Simulation summary

* trigonal Si$_2$MoVN$_4$ [No. 156]: LDA (remark: doubtful: it includes the strain energy of another functional's geometry) ΔE$_f$ -0.85 eV per atom
* Hg5S2Se3 [I-4m2]: r²SCAN ΔE$_f$ -0.24 eV per atom
* tetragonal Ba$_2$Sr$_2$InGa$_3$Al$_4$ [No. 107]: HSE ΔE$_f$ -0.41 eV per atom
* orthorhombic MgSnO$_3$ [No. 74]: LDA (remark: doubtful: it includes the strain energy of another functional's geometry) ΔE$_f$ -2.32 eV per atom
* monoclinic Sr$_3$Al$_2$As$_4$ [No. 12]: PET-OMAD-S (machine-learned potential) ΔE$_f$ -0.92 eV per atom
* trigonal B$_3$PAsSb [No. 156]: GGA-PBEsol ΔE$_f$ 0.08 eV per atom
* CaBiBO4 [C2/m]: r²SCAN+D3(BJ) (remark: doubtful: it includes the strain energy of another functional's geometry) ΔE$_f$ -2.39 eV per atom
* tetragonal CaPt$_3$B [No. 99]: GGA-PBEsol ΔE$_f$ -0.70 eV per atom
* Zr3AgZn2 [P4mm]: r²SCAN ΔE$_f$ -0.17 eV per atom
* hexagonal Pd$_2$Si$_3$ [No. 194]: LDA ΔE$_f$ -0.39 eV per atom
* trigonal GaAl$_2$BN$_4$ [No. 156]: HSE ΔE$_f$ -0.93 eV per atom
* trigonal ZrTaGaC [No. 164]: MACE-MPA-0 (machine-learned potential) ΔE$_f$ -0.63 eV per atom